AlN<sub>3</sub>ScY [P3m1]; r2SCAN+D3(BJ); bulk elastic modulus 210 GPa
ZrSi3C2Ge2 [P3m1]; PET-OMat-S (machine-learned potential); bulk elastic modulus 100 GPa
alpha-PbO2-type O<sub>2</sub>Si; PET-OMat-S (machine-learned potential); bulk elastic modulus 292 GPa [measured: O2Si (amorphous, fused silica): bulk modulus = 37 GPa (298 K, adiabatic)]
K<sub>3</sub>NbO<sub>9</sub>Ta<sub>2</sub> [P4/mmm]; DFT-r2SCAN; bulk elastic modulus 205 GPa
ordered Pd<sub>2</sub>In<sub>0.5</sub>Ga<sub>0.5</sub> [P-6m2]; MACE-MPA-0 (machine-learned potential); bulk elastic modulus 133 GPa
Ba<sub>2</sub>CuMoSe<sub>6</sub> [I4/m]; PET-OMat-S (machine-learned potential); bulk elastic modulus 45 GPa
GeMn<sub>4</sub>S<sub>8</sub> [F-43m]; PET-OMat-S (machine-learned potential); bulk elastic modulus 107 GPa
Cd<sub>2</sub>O<sub>7</sub>V<sub>2</sub> [Fd-3m]; DFT-PBEsol; bulk elastic modulus 189 GPa
Pt<sub>7</sub>Si<sub>8</sub>Ti [Pm]; MACE-MPA-0 (machine-learned potential); bulk elastic modulus 179 GPa
Ba<sub>2</sub>LaO<sub>6</sub>Sb [R-3]; MACE-MPA-0 (machine-learned potential); bulk elastic modulus 116 GPa
ordered Mg<sub>0.375</sub>Zn<sub>0.625</sub>Te [Pm]; PET-MAD-S 1.6 (machine-learned potential); bulk elastic modulus 42 GPa
In<sub>8</sub>N<sub>5</sub>P<sub>3</sub> [P3m1]; PET-OMat-S (machine-learned potential); bulk elastic modulus 84 GPa
SrGeMoO6 [P312]; PET-MAD-S 1.6 (machine-learned potential); bulk elastic modulus 110 GPa
ordered In<sub>1.5</sub>Al<sub>0.5</sub>O<sub>3</sub> [R3]; MACE-MPA-0+D3(BJ) (machine-learned potential); bulk elastic modulus 174 GPa
CaFe<sub>4</sub>MgO<sub>8</sub> [R3m]; rigid-ion Morse (force field); bulk elastic modulus 174 GPa
Pb3ZrTi2O9 [Cmm2]; DFT-PBE; bulk elastic modulus 59 GPa